Simulation summary

According to MACE-MPA-0+D3(BJ) (machine-learned potential), monoclinic ordered In0.25Ga0.25Al0.5P (space group Cm) has a volume of 21.6 Å³/atom.
According to PET-MAD-S 1.6 (machine-learned potential), rhombohedral CuK5SbAs (space group R3m) has a volume of 33.1 Å³/atom.